Calculations on the cleavage of the Zr–O bond by aqueous HF$_{2}$⁻ in the Zr(OH)$_{3}$-OZr(OH)$_{3}$ cluster model of ZrO$_{2}$ (3 added explicit waters, c(etchant) = 1 mol/L, via initial addition of the new group to the metal) with PBE0-D3(BJ)/SMD//B3LYP-D4 (remark: this method missed its lab check; includes the metal's uptake of water; the metal may hold too few waters; forms with a further bridge, which can be much lower, were left out) yield a free-energy change from the separated reactants to the third intermediate at 25 °C (scissile bond intact, incoming non-water group coordinated to the metal) of -93.5 kJ mol⁻¹, a G(TS4) − G(separated reactants) at 25 °C (TS4 involving 2 H transfers) of -60.0 kJ mol⁻¹, a Gibbs energy of the fourth intermediate relative to the separated reactants (with the bond whole and a new group other than water on the metal, 25 °C) of -62.3 kJ/mol, a ΔG of TS5 (Zr–O cleavage) vs. separated reactants at 25 °C of -54.4 kJ mol⁻¹ and a Gibbs energy ΔG of the post-reactive complex relative to the reactants at infinite separation (25 °C) of -75.7 kJ mol⁻¹.
With r²SCAN-D4/SMD//B3LYP-D4, we obtain for HF attack on a Si(OSiH$_{3}$)F$_{2}$-OSiH$_{3}$ cluster representing SiO$_{2}$ with Si–O bond rupture in aqueous medium (6 added explicit waters, c(etchant) = 1 mol/L, along the associative path) (remark: this method missed its lab check) a ΔG(INT3, adduct) vs. separated reactants at 25 °C of 23.8 kJ mol⁻¹, a Gibbs free energy of the fourth transition state (Si-O bond cleavage) relative to the separated reactants at 25 °C of 35.7 kJ mol⁻¹ and a Gibbs energy ΔG of the post-reactive complex relative to the reactants at infinite separation (25 °C) of 18.2 kJ mol⁻¹.
Calculations on the aqueous cleavage of the Si-N bond of Si(SiH3)(NH2)2-NHSiH3 (a cluster model of silicon-rich nitride) by HF2⁻ (3 added explicit waters, c(etchant) = 1 mol/L, along the associative path) with PBE0-D3(BJ)/SMD//B3LYP-D4 (remark: this method missed its lab check) yield a ΔG(INT3, adduct) vs. separated reactants at 25 °C of 29.4 kJ mol⁻¹, a Gibbs free energy of the fourth transition state (H transfer) relative to the separated reactants at 25 °C of 36.8 kJ mol⁻¹, a ΔG(INT4) vs. separated reactants (adduct, 25 °C) of 39.0 kJ mol⁻¹, a ΔG of TS5 (Si–N cleavage) vs. separated reactants at 25 °C of 46.8 kJ mol⁻¹ and a Gibbs energy ΔG of the post-reactive complex relative to the reactants at infinite separation (25 °C) of -36.1 kJ mol⁻¹.
With ωB97M-V/C-PCM//B3LYP-D4, we obtain for the cleavage of the Si–O bond in the Ga silicate model cluster Si(OH)$_{3}$-OGa(OH)$_{2}$(H$_{2}$O) by aqueous HF in the presence of H$_{3}$O⁺ (extra explicit H2O: 3, etchant: 1 mol/L, preassociated, mechanism: associative) (remark: this method missed its lab check; includes the metal's uptake of water; the metal may hold too few waters; forms with a further bridge, which can be much lower, were left out) a ΔG(INT3, adduct) vs. separated reactants at 25 °C of -0.8 kJ mol⁻¹, a ΔG(INT4) vs. separated reactants (adduct, 25 °C) of -13.1 kJ mol⁻¹, a ΔG of TS5 (Si–O cleavage) vs. separated reactants at 25 °C of 1.5 kJ mol⁻¹ and a Gibbs energy ΔG of the post-reactive complex relative to the reactants at infinite separation (25 °C) of -23.1 kJ mol⁻¹.
With LC-ωPBE-D3(BJ)/SMD//B3LYP-D4, we obtain for Si-O cleavage by OH⁻(aq) in a borosilicate glass model (cluster: SiF$_{3}$-OB(OH)$_{3}$⁻) (3 added explicit waters, c(etchant) = 1 mol/L, along the associative path) (remark: this method missed its lab check; continuum solvation is poor at so high a charge) a ΔG(INT3, adduct) vs. separated reactants at 25 °C of -19.3 kJ mol⁻¹, a Gibbs free energy of the fourth transition state (Si-O bond cleavage) relative to the separated reactants at 25 °C of -3.1 kJ mol⁻¹ and a Gibbs energy ΔG of the post-reactive complex relative to the reactants at infinite separation (25 °C) of -43.4 kJ mol⁻¹.
Calculations on HF$_{2}$⁻-mediated Y–O bond cleavage in the Y(OH)$_{2}$(H$_{2}$O)-OSi(OH)$_{3}$ cluster model of yttrium silicate in aqueous solution (3 added explicit waters, c(etchant) = 1 mol/L, via initial addition of the new group to the metal) with ωB97M-V/C-PCM//B3LYP-D4 (remark: this method missed its lab check; includes the metal's uptake of water; the metal may hold too few waters; forms with a further bridge, which can be much lower, were left out) yield a free-energy change from the separated reactants to the third intermediate at 25 °C (scissile bond intact, incoming non-water group coordinated to the metal) of -137.9 kJ mol⁻¹, a Gibbs free energy of the fourth transition state (Y-O bond cleavage) relative to the separated reactants at 25 °C of -93.0 kJ mol⁻¹ and a Gibbs energy ΔG of the post-reactive complex relative to the reactants at infinite separation (25 °C) of -93.4 kJ mol⁻¹.
With LC-ωPBE-D3(BJ)/SMD//B3LYP-D4, we obtain for the Si–N bond-breaking reaction between H$_{3}$PO$_{4}$ and Si(NH$_{2}$)$_{2}$F-N(SiH$_{3}$)$_{2}$ (silicon nitride in the cluster approximation) under aqueous conditions (3 added explicit waters, c(etchant) = 1 mol/L, along the associative path) (remark: this method missed its lab check) a ΔG(INT3, adduct) vs. separated reactants at 25 °C of -67.4 kJ mol⁻¹, a ΔG(INT4) vs. separated reactants (adduct, 25 °C) of -79.6 kJ mol⁻¹, a relative Gibbs free energy of TS5 (2 H transfers, 25 °C, separated reactants = 0) of -37.8 kJ mol⁻¹, a free energy of intermediate 5 (adduct) at 25 °C with respect to the separated reactants of -70.7 kJ mol⁻¹, a relative free energy of TS6 (Si-N scission, 25 °C, isolated reactants = 0) of -51.6 kJ mol⁻¹ and a Gibbs energy ΔG of the post-reactive complex relative to the reactants at infinite separation (25 °C) of -81.3 kJ mol⁻¹.
With ωB97M-V/SMD//B3LYP-D4, we obtain for the aqueous cleavage of the Si-N bond of Si(NHSiH3)2F-NHSiH3 (a cluster model of silicon nitride) by water (helped by H2PO4⁻) (3 further explicit waters, etchant at 1 mol/L, associative path) (remark: this method missed its lab check) a ΔG(INT3, adduct) vs. separated reactants at 25 °C of 5.9 kJ mol⁻¹, a ΔG(INT4) vs. separated reactants (adduct, 25 °C) of 10.2 kJ mol⁻¹, a Gibbs free energy of the fourth transition state (Si-N bond cleavage) relative to the separated reactants at 25 °C of 15.6 kJ mol⁻¹ and a Gibbs energy ΔG of the post-reactive complex relative to the reactants at infinite separation (25 °C) of 5.8 kJ mol⁻¹.
With r²SCAN-D4/SMD//B3LYP-D4, we obtain for the breaking of the silicon-silicon bond in SiHF$_{2}$-SiH$_{3}$ (a molecular model of silicon) by the F⁻ ion in water (3 added explicit waters, c(etchant) = 1 mol/L, along the associative path) (remark: this method missed its lab check) a ΔG(isolated reactants → IM3) at 25 °C (bond broken and new group on the center in IM3) of 20.0 kJ mol⁻¹ and a Gibbs energy ΔG of the post-reactive complex relative to the reactants at infinite separation (25 °C) of -129.5 kJ mol⁻¹.
With ωB97M-V/C-PCM//B3LYP-D4, we obtain for the aqueous cleavage of the Si-O bond of SiF3-OSi(OH)3 (a cluster model of SiO2) by water (helped by ethylenediamine) (3 further explicit waters, etchant at 1 mol/L, associative path) (remark: this method missed its lab check) a ΔG(INT3, adduct) vs. separated reactants at 25 °C of -52.5 kJ mol⁻¹, a Gibbs free energy of TS4 (Si–O cleavage and H transfer) relative to the separated reactants at 25 °C of -20.3 kJ mol⁻¹ and a Gibbs energy ΔG of the post-reactive complex relative to the reactants at infinite separation (25 °C) of -43.5 kJ mol⁻¹.
Calculations on hydrolytic Si–N scission mediated by aqueous H$_{3}$PO$_{4}$ in a Si(NH$_{2}$)F$_{2}$-NHSiH$_{3}$ cluster representing silicon nitride (3 added explicit waters, c(etchant) = 1 mol/L, along the associative path) with PBE0-D3(BJ)/SMD//B3LYP-D4 (remark: this method missed its lab check) yield a ΔG(INT3, adduct) vs. separated reactants at 25 °C of -49.5 kJ mol⁻¹, a ΔG(INT4) vs. separated reactants (adduct, 25 °C) of -54.8 kJ mol⁻¹, a ΔG of TS5 (Si–O cleavage) vs. separated reactants at 25 °C of 5.5 kJ mol⁻¹, a free energy of intermediate 5 (adduct) at 25 °C with respect to the separated reactants of -30.9 kJ mol⁻¹, a Gibbs energy of the sixth transition state relative to the separated reactants (Si-O forms, 25 °C) of 4.2 kJ/mol and a Gibbs free energy change ΔG from the free reactants to the 6th intermediate (adduct) at 25 °C of -44.7 kJ mol⁻¹.
With DLPNO-CCSD(T)/CBS//B3LYP-D4 plus ωB97M-V/SMD solvation, we obtain for the aqueous cleavage of the Si-Si bond of SiH2(OH)-SiF3 (a cluster model of silicon) by HF2⁻ (3 further explicit waters, etchant at 1 mol/L, associative path) (remark: this method missed its lab check) a ΔG(isolated reactants → IM3) at 25 °C (bond broken and new group on the center in IM3) of 17.5 kJ mol⁻¹ and a Gibbs energy ΔG of the post-reactive complex relative to the reactants at infinite separation (25 °C) of -120.1 kJ mol⁻¹.
Calculations on the aqueous cleavage of the Si-O bond of Si(OSiH3)2(NH2)-OSiH3 (a cluster model of silicon oxynitride) by HF (3 further explicit waters, etchant at 1 mol/L, associative path) with ωB97M-V/SMD//B3LYP-D4 (remark: this method missed its lab check) yield a ΔG(INT3, adduct) vs. separated reactants at 25 °C of 4.9 kJ mol⁻¹, a ΔG(INT4) vs. separated reactants (adduct, 25 °C) of 5.5 kJ mol⁻¹ and a Gibbs energy ΔG of the post-reactive complex relative to the reactants at infinite separation (25 °C) of -26.0 kJ mol⁻¹.
Calculations on the aqueous cleavage of the Si-O bond of Si(OH)3-OSi(OH)3 (a cluster model of SiO2) by HF with H3O⁺ (3 further explicit waters, etchant at 1 mol/L, its parts already together, associative path) with DLPNO-CCSD(T)/CBS//B3LYP-D4 plus ωB97M-V/SMD solvation (remark: this method missed its lab check) yield a ΔG(INT3, adduct) vs. separated reactants at 25 °C of 38.0 kJ mol⁻¹ and a Gibbs energy ΔG of the post-reactive complex relative to the reactants at infinite separation (25 °C) of 7.6 kJ mol⁻¹.
Calculations on the reaction in water of the H$_{2}$F$_{3}$⁻ anion with the silicon nitride model compound Si(NH$_{2}$)$_{2}$(OH)-NHSiH$_{3}$ to break the Si–N bond (3 added explicit waters, c(etchant) = 1 mol/L, along the associative path) with ωB97M-V/C-PCM//B3LYP-D4 (remark: this method missed its lab check) yield a ΔG(INT3, adduct) vs. separated reactants at 25 °C of -63.7 kJ mol⁻¹, a ΔG(INT4) vs. separated reactants (adduct, 25 °C) of -17.7 kJ mol⁻¹, a Gibbs free energy of TS5 (H transfer) relative to the separated reactants at 25 °C of -11.0 kJ mol⁻¹, a free energy of intermediate 5 (adduct) at 25 °C with respect to the separated reactants of -24.2 kJ mol⁻¹, a relative free energy of TS6 (Si-N scission, 25 °C, isolated reactants = 0) of -15.5 kJ mol⁻¹ and a Gibbs energy ΔG of the post-reactive complex relative to the reactants at infinite separation (25 °C) of -62.5 kJ mol⁻¹.
With LC-ωPBE-D3(BJ)/SMD//B3LYP-D4, we obtain for the aqueous cleavage of the Si-N bond of Si(NH2)3-N(SiH3)2 (a cluster model of silicon nitride) by water (helped by HF) (3 further explicit waters, etchant at 1 mol/L, associative path) (remark: this method missed its lab check) a ΔG(INT3, adduct) vs. separated reactants at 25 °C of -70.1 kJ mol⁻¹, a ΔG(TS4) vs. separated reactants (Si-O formation, 25 °C) of 7.3 kJ mol⁻¹, a ΔG(INT4) vs. separated reactants (adduct, 25 °C) of -13.8 kJ mol⁻¹, a relative Gibbs free energy of TS5 (2 H transfers, 25 °C, separated reactants = 0) of -10.0 kJ mol⁻¹, a free energy of intermediate 5 (adduct) at 25 °C with respect to the separated reactants of -81.8 kJ mol⁻¹ and a Gibbs energy of the sixth transition state relative to the separated reactants (2 H transfers, 25 °C) of 4.6 kJ/mol.
Calculations on Si-O bond breaking by H2O, with assistance from H$_{3}$PO$_{4}$, in the water-solvated Si(OH)$_{2}$F-OSiH$_{3}$ cluster model of SiO$_{2}$ (3 added explicit waters, c(etchant) = 1 mol/L, along the associative path) with PBE0-D3(BJ)/SMD//B3LYP-D4 (remark: this method missed its lab check; a structure keeps a stray imaginary mode) yield a ΔG(INT3, adduct) vs. separated reactants at 25 °C of 44.4 kJ mol⁻¹.
Calculations on the aqueous cleavage of the In-As bond of In(OH)2(H2O)-AsH2 (a cluster model of InAs) by HF2⁻ (3 further explicit waters, etchant at 1 mol/L, a path on which the metal first binds the new group) with ωB97M-V/SMD//B3LYP-D4 (remark: this method missed its lab check; includes the metal's uptake of water; the metal may hold too few waters) yield a free-energy change from the separated reactants to the third intermediate at 25 °C (scissile bond intact, incoming non-water group coordinated to the metal) of 12.9 kJ mol⁻¹, a Gibbs free energy of the fourth transition state (In-As bond cleavage) relative to the separated reactants at 25 °C of 22.2 kJ mol⁻¹ and a Gibbs energy ΔG of the post-reactive complex relative to the reactants at infinite separation (25 °C) of 11.8 kJ mol⁻¹.
Calculations on the aqueous cleavage of the Si-O bond of Si(OSiH3)F2-OSiH3 (a cluster model of SiO2) by NH2OH (by its O) (3 further explicit waters, etchant at 1 mol/L, associative path) with PBE0-D3(BJ)/SMD//B3LYP-D4 (remark: this method missed its lab check) yield a ΔG(INT3, adduct) vs. separated reactants at 25 °C of 51.0 kJ mol⁻¹, a ΔG(INT4) vs. separated reactants (adduct, 25 °C) of 48.8 kJ mol⁻¹, a Gibbs free energy of the fourth transition state (Si-O bond cleavage) relative to the separated reactants at 25 °C of 51.9 kJ mol⁻¹ and a Gibbs energy ΔG of the post-reactive complex relative to the reactants at infinite separation (25 °C) of 18.7 kJ mol⁻¹.
Calculations on the aqueous cleavage of the B-N bond of B(OH)2-NHB(NH2)2 (a cluster model of boron nitride) by F⁻ (3 further explicit waters, etchant at 1 mol/L, associative path) with r²SCAN-D4/SMD//B3LYP-D4 (remark: this method missed its lab check) yield a ΔG(INT3, adduct) vs. separated reactants at 25 °C of 51.6 kJ mol⁻¹, a Gibbs free energy of the fourth transition state (B-N bond cleavage) relative to the separated reactants at 25 °C of 60.8 kJ mol⁻¹ and a Gibbs energy ΔG of the post-reactive complex relative to the reactants at infinite separation (25 °C) of 3.2 kJ mol⁻¹.
Calculations on the aqueous cleavage of the Si-O bond of SiF3-OH by OH⁻ (3 added explicit waters, c(etchant) = 1 mol/L, along the associative path) with DLPNO-CCSD(T)/CBS//B3LYP-D4 plus ωB97M-V/SMD solvation (remark: this method missed its lab check) yield a ΔG(INT3, adduct) vs. separated reactants at 25 °C of -31.4 kJ mol⁻¹, a Gibbs free energy of the fourth transition state (Si-O bond cleavage) relative to the separated reactants at 25 °C of -32.7 kJ mol⁻¹ and a Gibbs energy ΔG of the post-reactive complex relative to the reactants at infinite separation (25 °C) of -72.4 kJ mol⁻¹.
Calculations on the aqueous cleavage of the Zr-O bond of Zr(OH)3-OSi(OH)3 (a cluster model of a silicate of Zr) by H2O2 (keeping its O-O bond) (3 further explicit waters, etchant at 1 mol/L, a path on which the metal first binds the new group) with LC-ωPBE-D3(BJ)/SMD//B3LYP-D4 (remark: this method missed its lab check; includes the metal's uptake of water; the metal may hold too few waters; forms with a further bridge, which can be much lower, were left out) yield a free-energy change from the separated reactants to the third intermediate at 25 °C (scissile bond intact, incoming non-water group coordinated to the metal) of -8.8 kJ mol⁻¹, a Gibbs free energy of the fourth transition state (Zr-O bond cleavage) relative to the separated reactants at 25 °C of 6.4 kJ mol⁻¹ and a Gibbs energy ΔG of the post-reactive complex relative to the reactants at infinite separation (25 °C) of -2.5 kJ mol⁻¹.
Calculations on the aqueous cleavage of the Ge-O bond of Ge(OH)3-OSiH3 (a cluster model of SiGe's oxide) by NH3 (3 further explicit waters, etchant at 1 mol/L, associative path) with LC-ωPBE-D3(BJ)/SMD//B3LYP-D4 (remark: this method missed its lab check) yield a ΔG(INT3, adduct) vs. separated reactants at 25 °C of 55.9 kJ mol⁻¹ and a Gibbs energy ΔG of the post-reactive complex relative to the reactants at infinite separation (25 °C) of 21.3 kJ mol⁻¹.
With PBE0-D3(BJ)/SMD//B3LYP-D4, we obtain for the aqueous cleavage of the Si-N bond of Si(NHSiH3)3-NH2 (a cluster model of silicon nitride) by HO2⁻ (keeping its O-O bond) (3 added explicit waters, c(etchant) = 1 mol/L, along the associative path) (remark: this method missed its lab check) a ΔG(INT3, adduct) vs. separated reactants at 25 °C of 33.2 kJ mol⁻¹, a Gibbs free energy of the fourth transition state (Si-N bond cleavage) relative to the separated reactants at 25 °C of 43.2 kJ mol⁻¹ and a Gibbs energy ΔG of the post-reactive complex relative to the reactants at infinite separation (25 °C) of -21.3 kJ mol⁻¹.
With ωB97M-V/C-PCM//B3LYP-D4, we obtain for aqueous Si-N bond scission in SiF3-NHSi(OH)3 (a cluster representing silicon nitride) by HF in the presence of H3O⁺ (3 further explicit waters, etchant at 1 mol/L, its parts already together, associative path) (remark: this method missed its lab check) a ΔG(INT3, adduct) vs. separated reactants at 25 °C of -17.2 kJ mol⁻¹, a Gibbs free energy of TS4 (Si–N cleavage and H transfer) relative to the separated reactants at 25 °C of 13.9 kJ mol⁻¹ and a Gibbs energy ΔG of the post-reactive complex relative to the reactants at infinite separation (25 °C) of -46.9 kJ mol⁻¹.
With ωB97M-V/C-PCM//B3LYP-D4, we obtain for In-As bond breaking by H2O, with assistance from NH$_{3}$, in the water-solvated In(OH)$_{2}$(H$_{2}$O)-AsH$_{2}$ cluster model of InAs (3 added explicit waters, c(etchant) = 1 mol/L, via initial addition of the new group to the metal) (remark: this method missed its lab check; includes the metal's uptake of water; the metal may hold too few waters) a Gibbs energy of the third intermediate relative to the separated reactants (with the bond whole and no new group other than water on the metal, 25 °C) of 42.5 kJ/mol and a Gibbs energy ΔG of the post-reactive complex relative to the reactants at infinite separation (25 °C) of 32.2 kJ mol⁻¹.
With ωB97M-V/C-PCM//B3LYP-D4, we obtain for the Si–N bond-breaking reaction between H$_{3}$PO$_{4}$ and Si(NH$_{2}$)$_{2}$F-NHSiH$_{3}$ (silicon nitride in the cluster approximation) under aqueous conditions (6 added explicit waters, c(etchant) = 1 mol/L, along the associative path) (remark: this method missed its lab check) a ΔG(INT3, adduct) vs. separated reactants at 25 °C of -46.3 kJ mol⁻¹, a Gibbs free energy of the fourth transition state (H transfer) relative to the separated reactants at 25 °C of -48.0 kJ mol⁻¹, a ΔG(INT4) vs. separated reactants (adduct, 25 °C) of -56.3 kJ mol⁻¹, a free energy of intermediate 5 (adduct) at 25 °C with respect to the separated reactants of -107.2 kJ mol⁻¹, a relative free energy of TS6 (Si-N scission, 25 °C, isolated reactants = 0) of -77.5 kJ mol⁻¹ and a Gibbs energy ΔG of the post-reactive complex relative to the reactants at infinite separation (25 °C) of -89.9 kJ mol⁻¹.
With LC-ωPBE-D3(BJ)/SMD//B3LYP-D4, we obtain for the breaking of the Si–N linkage by the HF$_{2}$⁻ ion in water for hydrogen-rich nitride or polysilazane modeled as the SiH$_{2}$(NH$_{2}$)-NHSiH$_{3}$ cluster (3 added explicit waters, c(etchant) = 1 mol/L, along the associative path) (remark: this method missed its lab check) a ΔG(INT3, adduct) vs. separated reactants at 25 °C of -3.6 kJ mol⁻¹ and a Gibbs energy ΔG of the post-reactive complex relative to the reactants at infinite separation (25 °C) of -41.1 kJ mol⁻¹.
With PBE0-D3(BJ)/SMD//B3LYP-D4, we obtain for the aqueous cleavage of the Si-O bond of Si(OSiH3)2(OCH3)-OSiH3 (a cluster model of SiO2) by water (helped by H3PO4) (3 further explicit waters, etchant at 1 mol/L, associative path) (remark: this method missed its lab check) a ΔG(INT3, adduct) vs. separated reactants at 25 °C of 67.3 kJ mol⁻¹, a Gibbs energy of the fourth transition state relative to the separated reactants (Si-O breaks and 3 H transfers, 25 °C) of 100.8 kJ/mol and a Gibbs energy ΔG of the post-reactive complex relative to the reactants at infinite separation (25 °C) of 33.1 kJ mol⁻¹.
With ωB97M-V/SMD//B3LYP-D4, we obtain for the aqueous Ge–O cleavage reaction between F⁻ and Ge(OH)$_{2}$F-OSiH$_{3}$ (a molecular model of the oxide of SiGe) (3 added explicit waters, c(etchant) = 1 mol/L, along the associative path) (remark: this method missed its lab check) a ΔG(INT3, adduct) vs. separated reactants at 25 °C of 14.4 kJ mol⁻¹, a Gibbs free energy of the fourth transition state (Ge-O bond cleavage) relative to the separated reactants at 25 °C of 17.0 kJ mol⁻¹ and a Gibbs energy ΔG of the post-reactive complex relative to the reactants at infinite separation (25 °C) of -13.1 kJ mol⁻¹.
With LC-ωPBE-D3(BJ)/SMD//B3LYP-D4, we obtain for the aqueous etch step in which H2O, aided by H$_{3}$PO$_{4}$, breaks the Si-N bond of Si(OH)-NH at one corner of the silicon nitride model cage Si$_{4}$(NH)$_{6}$ with H on the other corners (3 added explicit waters, c(etchant) = 1 mol/L, along the associative path) (remark: this method missed its lab check) a ΔG(INT3, adduct) vs. separated reactants at 25 °C of -25.0 kJ mol⁻¹, a G(TS4) − G(separated reactants) at 25 °C (TS4 involving 2 H transfers) of -26.7 kJ mol⁻¹, a ΔG(INT4) vs. separated reactants (adduct, 25 °C) of -36.2 kJ mol⁻¹, a free energy of intermediate 5 (adduct) at 25 °C with respect to the separated reactants of -25.0 kJ mol⁻¹ and a Gibbs energy ΔG of the post-reactive complex relative to the reactants at infinite separation (25 °C) of -115.9 kJ mol⁻¹.
Calculations on the aqueous-phase scission of the Si-C linkage by HF$_{2}$⁻ in the Si(OH)F$_{2}$-CH$_{3}$ cluster representing an organosilicate low-κ dielectric (3 added explicit waters, c(etchant) = 1 mol/L, along the associative path) with ωB97M-V/C-PCM//B3LYP-D4 (remark: this method missed its lab check) yield a ΔG(INT3, adduct) vs. separated reactants at 25 °C of 18.8 kJ mol⁻¹, a Gibbs energy of the fourth transition state relative to the separated reactants (Si-C breaks and H transfer, 25 °C) of 125.7 kJ/mol and a Gibbs energy ΔG of the post-reactive complex relative to the reactants at infinite separation (25 °C) of -106.3 kJ mol⁻¹.